r²SCAN predicts that an O atom (bonded to 2 In, 1 Ga and 1 Zn; 2.60 Å from the defect) at interstitial H (charge -1; as H on metal; nearest metals Ga at 1.6 Å, In at 2.0 Å, Zn at 3.0 Å, Ga at 3.1 Å and In at 3.5 Å) in amorphous multicomponent oxide with In, Ga and Zn cations in a mole ratio of 2:3:1 (remark: not checked against measurements; a learned potential made the glass; usually not the lowest form at this charge; includes a lasting rearrangement of the glass; without the cell's charged background, about 0.2 eV higher per unit of positive charge; with the core hole its sign may differ) has an initial-state O 1s core-level shift (CLS) from the mean O binding energy in the defect-free film of -0.49 eV and an initial-state O 1s core-level shift (CLS) from the same atom's binding energy in the pristine structure of 0.12 eV. r²SCAN gives an O atom (bonded to 1 In and 2 Zn; 1.49 Å from the defect) at an O vacancy holding two H (charge +2; as one H on metal and a hydroxyl; the missing O was bonded to 2 In and 2 Zn; nearest metals Zn at 1.9 Å, Zn at 1.9 Å, In at 2.6 Å, In at 2.9 Å and Zn at 3.3 Å) in amorphous In-Zn oxide (In:Zn = 1:5) (remark: not checked against measurements; a learned potential made the glass; without the cell's charged background, about 0.2 eV higher per unit of positive charge; with the core hole its sign may differ) an initial-state O 1s core-level shift (CLS) from the mean O binding energy in the defect-free film of -0.34 eV and an initial-state O 1s core-level shift (CLS) from the same atom's binding energy in the pristine structure of 0.08 eV. r²SCAN gives an O atom (bonded to 2 In and 1 Zn; 2.99 Å from the defect) at an O vacancy holding one H (charge +1; as H on metal; the missing O was bonded to 2 In and 2 Zn; nearest metals Zn at 2.2 Å, Zn at 2.3 Å, In at 2.3 Å, In at 2.6 Å and In at 3.0 Å) in amorphous oxide of In and Zn in the atomic ratio 2:1 (remark: not checked against measurements; a learned potential made the glass; without the cell's charged background, about 0.2 eV higher per unit of positive charge; with the core hole its sign may differ) an initial-state O 1s core-level shift (CLS) from the mean O binding energy in the defect-free film of -0.17 eV and an initial-state O 1s core-level shift (CLS) from the same atom's binding energy in the pristine structure of 0.08 eV. r²SCAN gives an O atom (bonded to 1 Ga and 2 Zn; to 2 Ga and 2 Zn without the defect; 3.95 Å from the defect) at interstitial H (charge +1; as a hydroxyl; nearest metals Zn at 2.4 Å, Zn at 2.5 Å, Zn at 2.6 Å, Zn at 3.2 Å and Zn at 3.2 Å) in amorphous oxide of Ga and Zn in the atomic ratio 1:2 (remark: not checked against measurements; a learned potential made the glass; without the cell's charged background, about 0.2 eV higher per unit of positive charge; with the core hole its sign may differ) an initial-state O 1s core-level shift (CLS) from the mean O binding energy in the defect-free film of -0.10 eV and an initial-state O 1s core-level shift (CLS) from the same atom's binding energy in the pristine structure of -0.05 eV. r²SCAN gives an O atom (bonded to 1 In, 1 Ga and 2 Zn; 2.97 Å from the defect) at interstitial H (charge +1; as a hydroxyl; nearest metals Zn at 2.3 Å, In at 2.6 Å, Ga at 2.8 Å, Zn at 2.9 Å and Ga at 2.9 Å) in amorphous multicomponent oxide with In, Ga and Zn cations in a mole ratio of 1:3:2 (remark: not checked against measurements; a learned potential made the glass; includes a lasting rearrangement of the glass; without the cell's charged background, about 0.2 eV higher per unit of positive charge; with the core hole its sign may differ) an initial-state O 1s core-level shift (CLS) from the mean O binding energy in the defect-free film of -0.14 eV and an initial-state O 1s core-level shift (CLS) from the same atom's binding energy in the pristine structure of -0.41 eV. r²SCAN predicts that an O atom (bonded to 4 In; 3.38 Å from the defect) at an O vacancy (charge 0; the missing O was bonded to 3 In and 1 Zn; nearest metals In at 2.1 Å, In at 2.1 Å, Zn at 2.6 Å, In at 2.9 Å and Zn at 3.7 Å) in amorphous In-Ga-Zn oxide (In:Ga:Zn = 10:1:1) (remark: not checked against measurements; a learned potential made the glass; with the core hole its sign may differ) has an initial-state O 1s core-level shift (CLS) from the mean O binding energy in the defect-free film of 0.16 eV and an initial-state O 1s core-level shift (CLS) from the same atom's binding energy in the pristine structure of -0.10 eV. r²SCAN predicts that an O atom (of a hydroxyl; neighbours In at 2.16 Å (which has 6 O), In at 2.19 Å (6 O), In at 2.40 Å (4 O); H at 0.970 Å; 0.97 Å from the defect) at interstitial H (charge -1; as a hydroxyl; nearest metals In at 2.5 Å, In at 2.5 Å, In at 2.6 Å, In at 2.8 Å and Ga at 3.0 Å) in amorphous oxide of In and Ga in the atomic ratio 1:1 (remark: not checked against measurements; a learned potential made the glass; metals trap two of the electrons, and in HSE06 such forms are almost never as stable as charge +1; includes a lasting rearrangement of the glass; without the cell's charged background, about 0.2 eV higher per unit of positive charge; with the core hole its sign may differ) has an initial-state O 1s core-level shift (CLS) from the mean O binding energy in the defect-free film of 1.09 eV and an initial-state O 1s core-level shift (CLS) from the same atom's binding energy in the pristine structure of 1.45 eV. r²SCAN gives an O atom (bonded to 3 Ga; 2.72 Å from the defect) at an O vacancy (charge +2; the missing O was bonded to 2 Ga and 1 Zn; nearest metals Zn at 2.3 Å, Ga at 2.9 Å, Ga at 2.9 Å, Zn at 3.0 Å and Zn at 3.2 Å) in amorphous oxide of Ga and Zn in the atomic ratio 1:5 (remark: not checked against measurements; a learned potential made the glass; includes a lasting rearrangement of the glass; without the cell's charged background, about 0.2 eV higher per unit of positive charge; with the core hole its sign may differ) an initial-state O 1s core-level shift (CLS) from the mean O binding energy in the defect-free film of 0.88 eV and an initial-state O 1s core-level shift (CLS) from the same atom's binding energy in the pristine structure of 0.54 eV. r²SCAN gives an O atom (neighbours In at 2.01 Å (which has 4 O), In at 2.14 Å (5 O), In at 2.24 Å (6 O); 2.52 Å from the defect) at an O vacancy (charge 0; the missing O was bonded to 2 In and 1 Ga; nearest metals In at 1.6 Å, Ga at 1.7 Å, In at 2.2 Å, In at 3.1 Å and Zn at 3.5 Å) in amorphous multicomponent oxide with In, Ga and Zn cations in a mole ratio of 3:1:1 (remark: not checked against measurements; a learned potential made the glass; with the core hole its sign may differ) an initial-state O 1s core-level shift (CLS) from the mean O binding energy in the defect-free film of 0.22 eV and an initial-state O 1s core-level shift (CLS) from the same atom's binding energy in the pristine structure of 0.53 eV. r²SCAN predicts that an O atom (bonded to 1 Ga and 3 Zn; 3.87 Å from the defect) at an O vacancy holding one H (charge -1; as H on metal; the missing O was bonded to 2 Ga and 2 Zn; nearest metals Ga at 1.1 Å, Ga at 1.7 Å, Zn at 2.3 Å, Zn at 2.4 Å and Zn at 3.5 Å) in amorphous oxide of Ga and Zn in the atomic ratio 1:1 (remark: not checked against measurements; a learned potential made the glass; metals trap two of the electrons; without the cell's charged background, about 0.2 eV higher per unit of positive charge; with the core hole its sign may differ) has an initial-state O 1s core-level shift (CLS) from the mean O binding energy in the defect-free film of -0.10 eV and an initial-state O 1s core-level shift (CLS) from the same atom's binding energy in the pristine structure of -0.05 eV. r²SCAN gives an O atom (bonded to 1 In and 2 Ga; 3.90 Å from the defect) at interstitial H (charge +1; as a hydroxyl; nearest metals Ga at 2.2 Å, Ga at 2.4 Å, Ga at 2.7 Å, Ga at 2.7 Å and Ga at 2.8 Å) in amorphous In-Ga oxide (In:Ga = 1:2) (remark: not checked against measurements; a learned potential made the glass; includes a lasting rearrangement of the glass; without the cell's charged background, about 0.2 eV higher per unit of positive charge; with the core hole its sign may differ) an initial-state O 1s core-level shift (CLS) from the mean O binding energy in the defect-free film of 0.17 eV and an initial-state O 1s core-level shift (CLS) from the same atom's binding energy in the pristine structure of 0.12 eV. r²SCAN gives an O atom (bonded to 2 In and 1 Ga; 2.23 Å from the defect) at an O vacancy (charge +2; the missing O was bonded to 3 In and 1 Ga; nearest metals Ga at 2.0 Å, In at 2.3 Å, In at 2.7 Å, In at 2.8 Å and In at 3.1 Å) in amorphous In-Ga oxide (In:Ga = 3:1) (remark: not checked against measurements; a learned potential made the glass; without the cell's charged background, about 0.2 eV higher per unit of positive charge; with the core hole its sign may differ) an initial-state O 1s core-level shift (CLS) from the mean O binding energy in the defect-free film of 0.36 eV and an initial-state O 1s core-level shift (CLS) from the same atom's binding energy in the pristine structure of 0.49 eV. r²SCAN gives an O atom (bonded to 3 Ga; 2.68 Å from the defect) at an O vacancy with one H 2.6 Å away (charge -1; as H on metal; the missing O was bonded to 3 Ga; the metals nearest to the vacant site are Ga at 1.4 Å, Ga at 1.6 Å, Ga at 2.2 Å, Ga at 3.4 Å and Zn at 3.4 Å) in amorphous Ga-Zn oxide (Ga:Zn = 2:1) (remark: not checked against measurements; a learned potential made the glass; metals trap two of the electrons; without the cell's charged background, about 0.2 eV higher per unit of positive charge; with the core hole its sign may differ) an initial-state O 1s core-level shift (CLS) from the mean O binding energy in the defect-free film of -0.20 eV and an initial-state O 1s core-level shift (CLS) from the same atom's binding energy in the pristine structure of -0.18 eV. r²SCAN gives an O atom (bonded to 4 Zn; 3.50 Å from the defect) at an O vacancy holding one H (charge +1; as H on metal; the missing O was bonded to 1 Ga and 3 Zn; nearest metals Zn at 2.0 Å, Zn at 2.2 Å, Ga at 2.3 Å, Zn at 2.7 Å and Zn at 3.3 Å) in amorphous multicomponent oxide with In, Ga and Zn cations in a mole ratio of 2:1:2 (remark: not checked against measurements; a learned potential made the glass; without the cell's charged background, about 0.2 eV higher per unit of positive charge; with the core hole its sign may differ) an initial-state O 1s core-level shift (CLS) from the mean O binding energy in the defect-free film of 0.38 eV and an initial-state O 1s core-level shift (CLS) from the same atom's binding energy in the pristine structure of 0.23 eV. r²SCAN gives an O atom (bonded to 3 In; to 3 In and 1 Ga without the defect; 1.57 Å from the defect) at interstitial H (charge +1; as a hydroxyl; nearest metals In at 2.3 Å, In at 2.5 Å, In at 2.8 Å, In at 2.8 Å and In at 2.8 Å) in amorphous oxide of In and Ga in the atomic ratio 2:1 (remark: not checked against measurements; a learned potential made the glass; without the cell's charged background, about 0.2 eV higher per unit of positive charge; with the core hole its sign may differ) an initial-state O 1s core-level shift (CLS) from the mean O binding energy in the defect-free film of -0.25 eV and an initial-state O 1s core-level shift (CLS) from the same atom's binding energy in the pristine structure of -0.21 eV. r²SCAN gives an O atom (bonded to 2 Ga and 1 Zn; 3.25 Å from the defect) at an O vacancy holding one H (charge -1; as H on metal; the missing O was bonded to 1 In, 2 Ga and 1 Zn; nearest metals Ga at 1.7 Å, Zn at 2.1 Å, In at 2.3 Å, Ga at 2.6 Å and Ga at 3.4 Å) in amorphous In-Ga-Zn oxide (In:Ga:Zn = 1:4:1) (remark: not checked against measurements; a learned potential made the glass; metals trap two of the electrons, and in HSE06 such forms are almost never as stable as charge +1; includes a lasting rearrangement of the glass; without the cell's charged background, about 0.2 eV higher per unit of positive charge; with the core hole its sign may differ) an initial-state O 1s core-level shift (CLS) from the mean O binding energy in the defect-free film of -0.48 eV and an initial-state O 1s core-level shift (CLS) from the same atom's binding energy in the pristine structure of 0.04 eV. r²SCAN predicts that an O atom (bonded to 1 In, 2 Ga and 1 Zn; 3.68 Å from the defect) at interstitial H (charge -1; as a hydroxyl; nearest metals Ga at 2.4 Å, In at 2.8 Å, Zn at 2.9 Å, Zn at 3.0 Å and Ga at 3.6 Å) in amorphous In-Ga-Zn oxide (In:Ga:Zn = 3:2:1) (remark: not checked against measurements; a learned potential made the glass; it may ionize in a larger cell; metals trap two of the electrons, and in HSE06 such forms are almost never as stable as charge +1; includes a lasting rearrangement of the glass; without the cell's charged background, about 0.2 eV higher per unit of positive charge; with the core hole its sign may differ) has an initial-state O 1s core-level shift (CLS) from the mean O binding energy in the defect-free film of 0.29 eV and an initial-state O 1s core-level shift (CLS) from the same atom's binding energy in the pristine structure of 0.21 eV. r²SCAN predicts that an O atom (neighbours Ga at 1.85 Å (which has 5 O), Ga at 1.87 Å (4 O), Ga at 2.02 Å (5 O); 1.45 Å from the defect) at an O vacancy (charge +2; the missing O was bonded to 3 Ga; nearest metals Ga at 1.8 Å, Ga at 2.0 Å, Ga at 2.4 Å, Ga at 3.2 Å and Ga at 3.2 Å) in amorphous oxide of Ga and Zn in the atomic ratio 5:1 (remark: not checked against measurements; a learned potential made the glass; without the cell's charged background, about 0.2 eV higher per unit of positive charge; with the core hole its sign may differ) has an initial-state O 1s core-level shift (CLS) from the mean O binding energy in the defect-free film of 0.23 eV and an initial-state O 1s core-level shift (CLS) from the same atom's binding energy in the pristine structure of 0.55 eV. r²SCAN predicts that an O atom (bonded to 2 In and 1 Ga; 3.16 Å from the defect) at an O vacancy holding one H (charge -1; as H on metal; the missing O was bonded to 3 In and 1 Zn; nearest metals In at 1.9 Å, Zn at 2.2 Å, In at 2.3 Å, In at 2.5 Å and Ga at 3.2 Å) in amorphous multicomponent oxide with In, Ga and Zn cations in a mole ratio of 4:1:1 (remark: not checked against measurements; a learned potential made the glass; it may ionize in a larger cell; metals trap two of the electrons, and in HSE06 such forms are almost never as stable as charge +1; without the cell's charged background, about 0.2 eV higher per unit of positive charge; with the core hole its sign may differ) has an initial-state O 1s core-level shift (CLS) from the mean O binding energy in the defect-free film of 0.06 eV and an initial-state O 1s core-level shift (CLS) from the same atom's binding energy in the pristine structure of -0.03 eV. r²SCAN predicts that an O atom (bonded to 4 Ga; 3.70 Å from the defect) at an O vacancy (charge +2; the missing O was bonded to 3 Ga; nearest metals Ga at 1.9 Å, Ga at 2.4 Å, Ga at 2.7 Å, Ga at 3.0 Å and Ga at 3.2 Å) in non-crystalline Ga2O3 (remark: not checked against measurements; a learned potential made the glass; without the cell's charged background, about 0.2 eV higher per unit of positive charge; with the core hole its sign may differ) has an initial-state O 1s core-level shift (CLS) from the mean O binding energy in the defect-free film of 0.13 eV and an initial-state O 1s core-level shift (CLS) from the same atom's binding energy in the pristine structure of 0.09 eV. r²SCAN predicts that an O atom (bonded to 3 In and 1 Zn; 2.87 Å from the defect) at interstitial H (charge -1; as a hydroxyl; nearest metals Zn at 2.4 Å, In at 2.6 Å, In at 2.6 Å, In at 2.7 Å and In at 2.9 Å) in amorphous In-Zn oxide (In:Zn = 5:1) (remark: not checked against measurements; a learned potential made the glass; metals trap two of the electrons, and in HSE06 such forms are almost never as stable as charge +1; includes a lasting rearrangement of the glass; without the cell's charged background, about 0.2 eV higher per unit of positive charge; with the core hole its sign may differ) has an initial-state O 1s core-level shift (CLS) from the mean O binding energy in the defect-free film of 0.14 eV and an initial-state O 1s core-level shift (CLS) from the same atom's binding energy in the pristine structure of 0.02 eV. r²SCAN predicts that an O atom (bonded to 1 In and 2 Ga; 3.41 Å from the defect) at interstitial H (charge -1; as H on metal; nearest metals Ga at 1.6 Å, In at 2.0 Å, In at 3.3 Å, Ga at 3.4 Å and Ga at 3.5 Å) in amorphous oxide of In and Ga in the atomic ratio 1:5 (remark: not checked against measurements; a learned potential made the glass; usually not the lowest form at this charge; without the cell's charged background, about 0.2 eV higher per unit of positive charge; with the core hole its sign may differ) has an initial-state O 1s core-level shift (CLS) from the mean O binding energy in the defect-free film of 0.15 eV and an initial-state O 1s core-level shift (CLS) from the same atom's binding energy in the pristine structure of -0.13 eV. r²SCAN predicts that an O atom (neighbours Zn at 1.96 Å (which has 4 O), In at 2.09 Å (4 O), In at 2.15 Å (5 O), Zn at 2.26 Å (4 O); 3.34 Å from the defect) at an O vacancy holding two H (charge 0; as two H on metals; the missing O was bonded to 1 In, 1 Ga and 1 Zn; nearest metals Ga at 1.7 Å, Zn at 2.0 Å, In at 2.6 Å, Zn at 3.0 Å and In at 3.6 Å) in InGaZnO4 in a low-density amorphous state at 5.24 g/cm³ (remark: not checked against measurements; a learned potential made the glass; includes a lasting rearrangement of the glass; with the core hole its sign may differ) has an initial-state O 1s core-level shift (CLS) from the mean O binding energy in the defect-free film of 0.51 eV and an initial-state O 1s core-level shift (CLS) from the same atom's binding energy in the pristine structure of 0.64 eV. r²SCAN gives an O atom (bonded to 1 In, 1 Ga and 1 Zn; 2.91 Å from the defect) at an O vacancy holding two H (charge +2; as one H on metal and a hydroxyl; the missing O was bonded to 2 Ga and 1 Zn; nearest metals Ga at 1.8 Å, Ga at 1.9 Å, Zn at 2.6 Å, Zn at 3.2 Å and Ga at 3.4 Å) in amorphous In-Ga-Zn oxide (In:Ga:Zn = 1:3:6) (remark: not checked against measurements; a learned potential made the glass; without the cell's charged background, about 0.2 eV higher per unit of positive charge; with the core hole its sign may differ) an initial-state O 1s core-level shift (CLS) from the mean O binding energy in the defect-free film of -0.01 eV and an initial-state O 1s core-level shift (CLS) from the same atom's binding energy in the pristine structure of 0.18 eV. r²SCAN gives an O atom (bonded to 2 In and 1 Ga; 2.25 Å from the defect) at an O vacancy holding two H (charge +2; as one H on metal and a hydroxyl; the missing O was bonded to 2 In, 1 Ga and 1 Zn; nearest metals In at 2.2 Å, Zn at 2.2 Å, In at 2.3 Å, Ga at 2.3 Å and In at 3.4 Å) in amorphous multicomponent oxide with In, Ga and Zn cations in a mole ratio of 5:1:3 (remark: not checked against measurements; a learned potential made the glass; without the cell's charged background, about 0.2 eV higher per unit of positive charge; with the core hole its sign may differ) an initial-state O 1s core-level shift (CLS) from the mean O binding energy in the defect-free film of 0.47 eV and an initial-state O 1s core-level shift (CLS) from the same atom's binding energy in the pristine structure of 0.63 eV. r²SCAN predicts that an O atom (bonded to 3 In; 2.98 Å from the defect) at interstitial H (charge +1; as a hydroxyl; nearest metals Zn at 2.4 Å, Zn at 2.5 Å, In at 2.6 Å, In at 2.7 Å and In at 2.7 Å) in amorphous oxide of In and Zn in the atomic ratio 1:3 (remark: not checked against measurements; a learned potential made the glass; without the cell's charged background, about 0.2 eV higher per unit of positive charge; with the core hole its sign may differ) has an initial-state O 1s core-level shift (CLS) from the mean O binding energy in the defect-free film of -0.38 eV and an initial-state O 1s core-level shift (CLS) from the same atom's binding energy in the pristine structure of 0.14 eV. r²SCAN predicts that an O atom (bonded to 1 In and 3 Zn; 3.46 Å from the defect) at an O vacancy with one H 3.7 Å away (charge -1; as H on metal; the missing O was bonded to 2 In and 2 Zn; the metals nearest to the vacant site are Zn at 1.8 Å, In at 2.0 Å, Zn at 2.3 Å, In at 2.7 Å and In at 3.4 Å) in amorphous multicomponent oxide with In, Ga and Zn cations in a mole ratio of 5:1:6 (remark: not checked against measurements; a learned potential made the glass; it may ionize in a larger cell; metals trap two of the electrons, and in HSE06 such forms are almost never as stable as charge +1; without the cell's charged background, about 0.2 eV higher per unit of positive charge; with the core hole its sign may differ) has an initial-state O 1s core-level shift (CLS) from the mean O binding energy in the defect-free film of -0.20 eV and an initial-state O 1s core-level shift (CLS) from the same atom's binding energy in the pristine structure of -0.02 eV.